Computed values

r²SCAN predicts that TaVN [P-3m1] (in the unit cell of TaNbN) has an electrical resistivity at 300 K of 42 μΩ-cm.